First-principles data

Compound, Case, Functional, Remark, Reaction threshold energy from thermochemistry at 0 K [eV]
gas-phase ion-pair formation e⁻ + PtCl2(PMe3) → PtCl2⁻ + PMe3⁺ + e⁻, -, PBE0-D3(BJ)//ωB97X-D3(BJ), not checked against measurements, 7.25
gas-phase dissociative ionization e⁻ + CoCp(C4H6) → Co(C4H6)⁺ + Cp + 2 e⁻, ligand: butadiene, PBE0-D3(BJ)//ωB97X-D3(BJ), not checked against measurements, 10.06